Calculated properties

Q: What does PBEsol on HSE06 geometries give for Fe substituting for La (FeLa) in hexagonal lanthanum sesquioxide (space group P3̄m1, trigonal) (charge +2, spin 7/2, about Cs symmetry, nucleus: La with 7 O at 2.34 to 2.72 Å, 3.41 Å from the atom with the most spin, mean of 2 alike) (remark: hardly checked against measurements for such a metal; not a gapped ground state in this method; the isotropic part lacks core polarization)?
A: The isotropic ¹³⁹La hyperfine coupling a is 5.88 MHz and the axial ¹³⁹La hyperfine coupling b (A∥ = a + 2b) is 0.88 MHz.